## W3Se3S2Te (space group No. 8), +4.5% shear strain between [100] and [010]
r²SCANh results
theoretical direct gap E_g,dir: 1.843 eV
median energy of optical excitations: 4.983 eV

## LaMo2SiGeC (space group No. 99)
PET-OMat-S (machine-learned potential) results
Hill-averaged shear modulus G_H: 88.07 GPa
Hill Young's modulus E_H: 221.4 GPa
c11: 328.9 GPa
c12: 77.42 GPa
c13: 80.45 GPa
c33: 244.4 GPa

## W2GaC (space group No. 160), on the lattice of Nb2GaC
SOGGA11 results
mean density of states in a window of roughly ±0.2 eV centred on E_F: 0.668 states/eV per atom
mean Fermi speed: 4.618 10⁵ m/s

## CsAlAsH (space group P3m1), +2.4% biaxial strain in the (0001) plane
HSE06 results
theoretical E_gap: 2.4 eV

## Pd3S (space group No. 63)
HSE06 results
theoretical E_gap: 0.0 eV

## C5N4 (space group R3c)
mBJ results
average electron effective mass: 4.38 m_0

## In3Ga4P3As4 (space group No. 160)
r2SCAN results
volume: 24 Å3/atom

## U2Co3Si (space group P63/mmc), +3.6% biaxial strain in the (0001) plane, other dimensions held
MACE-MPA-0 (machine-learned potential) results
total energy per atom referenced to zero strain: 42.55 meV/atom
average in-plane stress (σ_xx + σ_yy)/2 (tensile > 0): 11.83 GPa

## Zn3CdIr4Rh4Al4 (space group No. 215)
optB88-vdW results
remark: doubtful
mean density of states in a window of roughly ±0.4 eV centred on E_F: 0.334 states/eV per atom

## Li2SnSTe2 (space group No. 156)
MACE-MPA-0 (machine-learned potential) results
remark: without LO-TO splitting
highest-frequency Γ mode without LO–TO splitting: 248 cm^-1

## Fe3C2 (space group Cmcm)
PBEsol results
volume: 8 Å3/atom

## CdIn2O4 (space group R3m), on the lattice of CdGa2O4
LDA results
theoretical E_gap: 0.9 eV

## Li3UO4 (space group No. 139)
HSE06 results
net spin moment: 0.1 μB/atom

## TiAu4 (space group No. 87)
PET-OMAD-S (machine-learned potential) results
volume: 16 Å3/atom

## Ti2Sn (space group P63/mmc), -2.4% biaxial strain in the (10-10) plane
r2SCAN results
length of lattice vector c: 5.486 Å
ρ: 6.752 g/cm³
average nearest-neighbour interatomic distance: 2.723 Å
shortest bond length from Sn to its first coordination sphere: 2.713 Å
longest Sn bond length in the first coordination shell: 3.101 Å
strain component in the direction normal to (10-10): 1.690 %
experiment: unstrained Ti2Sn (Ni2In type, P63/mmc): a = 4.653, c = 5.7 Å

## spinel ZnGa2O4 (space group Fd-3m), +0.5% biaxial strain in the (001) plane
r2SCAN results
average electron effective mass: 0.26 m_0